compound  space group  system  functional  remark  result
rock salt ZrC  Fm-3m  -  r²SCAN  -  surface energy of the most stable facet and termination 1.71 J m⁻²; work function of the most stable termination of the lowest-energy surface 4.04 eV
H14SiC4N2F6  P-1  -  r²SCAN+rVV10  -  enthalpy of formation -1.13 eV per atom
FeLa2LiO6  R-3  -  r²SCAN+U  -  theoretical Eg (direct) 1.88 eV
Zn2Si2SbAs3  C2  (0 0 1) slab  r²SCAN+rVV10  -  surface energy σ 0.81 J m⁻²
BaSn3S4  Cm  -  r²SCAN+rVV10  -  average volume per atom 26.2 Å³/atom
SnIn4Se4  Pa-3  H at an interstitial site  a hydrogen-like model (on r²SCAN's band mass)  a hydrogen-like estimate  donor CTL below the CB minimum 0.01 eV; ionization energy of the deepest defect level, measured from the nearer band edge 0.01 eV
NbBa2F8  Pnma  -  r²SCAN  -  average volume per atom 14.6 Å³/atom
RuTaO4  I41md  -  r²SCANh  -  theoretical band gap Eg 1.36 eV
Ta2Mo3  I4/mmm  -  r²SCAN  -  shear modulus of elasticity 100 GPa; Young's modulus 265 GPa
Al4W3Ge2  C2  -  r²SCAN  -  total magnetic moment per atom 0.00 μ_B/atom
Hf4BaSe8  R-3m  neutral missing Se atom, Se-rich  r²SCAN+rVV10  -  energy of formation 4.14 eV
beta-V2N  P-31m  (21-31) slab  r²SCAN  -  surface energy σ 2.86 J m⁻²